## cubic FeNi3(100)/tetragonal ZrO2(100) stack, lattice match 3
r2SCAN+rVV10 results
remark: this method failed a lab check: work of separation
W_sep: 1.84 J m⁻²

## tetragonal Cs2HgO2(001)/cubic BaTe(100) stack
r2SCAN+rVV10 results
W_sep: 0.262 J m⁻²
minimum interfacial distance: 2.48 angstrom
dipole potential step across the interface: -1.56 eV